r2SCAN with spin-orbit coupling gives MgIn2Te4 (space group No. 121) a r²SCAN bandgap E_g with SOC of 0.84 eV.

r2SCAN with spin-orbit coupling predicts that TeI (space group No. 166) has a r²SCAN bandgap E_g with SOC of 0.11 eV.

r2SCAN with spin-orbit coupling predicts that beta-SnS has a r²SCAN bandgap E_g with SOC of 0.31 eV and a topologically nontrivial band gap (r2SCAN) of 0.00 eV.

r2SCAN with spin-orbit coupling gives SrSn2As2 (space group P-3m1) a r²SCAN bandgap E_g with SOC of 0.04 eV.

r2SCAN with spin-orbit coupling predicts that Na2AgBi (space group R3m) has a r²SCAN bandgap E_g with SOC of 0.24 eV and a topologically nontrivial band gap (r2SCAN) of 0.24 eV.

r2SCAN with spin-orbit coupling predicts that SbC2H2I3 (space group No. 123) has a r²SCAN bandgap E_g with SOC of 0.11 eV.

r2SCAN with spin-orbit coupling predicts that SrZnBiSb (space group No. 139) has a r²SCAN bandgap E_g with SOC of 0.00 eV and a topologically nontrivial band gap (r2SCAN) of 0.00 eV.

r2SCAN with spin-orbit coupling gives ordered Cs0.5Rb0.5SnBi (space group No. 187) a r²SCAN bandgap E_g with SOC of 0.18 eV and a topologically nontrivial band gap (r2SCAN) of 0.18 eV.

r2SCAN with spin-orbit coupling gives Bi2OS2 (space group No. 129) a r²SCAN bandgap E_g with SOC of 0.50 eV.

r2SCAN with spin-orbit coupling predicts that HgCoO2 (space group P2/m) has a r²SCAN bandgap E_g with SOC of 0.54 eV and a topologically nontrivial band gap (r2SCAN) of 0.00 eV.